Computed values

low-density amorphous InGaZnO4 (5.53 g/cm³), H atom (of a hydroxyl; nearest O at 1.010 and 1.62 Å; its O has Ga at 1.89 Å (which has 4 O), In at 2.16 Å (6 O)) at interstitial H (charge -1; as a hydroxyl; nearest metals Ga at 2.3 Å, Zn at 2.6 Å, In at 2.8 Å, In at 2.8 Å and Zn at 2.9 Å)
functional: HSE06 on r2SCAN geometries
remark: such values missed their lab check, which had only other elements; a learned potential made the glass; it may ionize in a larger cell; metals trap two of the electrons, and in HSE06 such forms are almost never as stable as charge +1; includes a lasting rearrangement of the glass
electric quadrupole coupling constant C_Q of the ²H nucleus: 0.170 MHz
η_Q: 0.12